Q: What does PBEsol on HSE06 geometries give for C on N's site next to S on N's site in BN [F-43m] (charge +1, spin 1/2, about Cs symmetry, nucleus: B with 4 N at 1.56 to 1.58 Å, 3.97 Å from the atom with the most spin)?
A: The isotropic ¹¹B hyperfine coupling a is 2.20 MHz, the axial ¹¹B hyperfine coupling b (A∥ = a + 2b) is 1.86 MHz, the quadrupole coupling eQVzz/h of ¹¹B is 0.26 MHz and the net spin on the atom (in its Voronoi cell) is 0.012 electrons.

Q: What does DD-PBE0 on HSE06 geometries give for a complex of P on the Si site and B on the Si site in tetragonal HfSiO4 [#141] (charge -1, spin 1/2, about C1 symmetry, nucleus: B with 4 O at 1.50 to 1.51 Å, part of the defect, 3.79 Å from the atom with the most spin) (remark: this charge is never the stable one)?
A: The isotropic ¹¹B hyperfine coupling a is -0.05 MHz, the axial ¹¹B hyperfine coupling b (A∥ = a + 2b) is 0.30 MHz, the quadrupole coupling eQVzz/h of ¹¹B is -0.25 MHz and the net spin on the atom (in its Voronoi cell) is 0.000 electrons.

Q: What does DD-PBE0 on HSE06 geometries give for a complex of B on the Mg site and Al on the Mg site in MgO (charge +1, spin 1/2, about Cs symmetry, nucleus: B with 3 O at 1.53 Å and 3 Mg at 2.53 Å, part of the defect and with the most spin)?
A: The isotropic ¹¹B hyperfine coupling a is 667 MHz, the axial ¹¹B hyperfine coupling b (A∥ = a + 2b) is 39.3 MHz, the quadrupole coupling eQVzz/h of ¹¹B is -1.61 MHz and the net spin on the atom (in its Voronoi cell) is 0.675 electrons.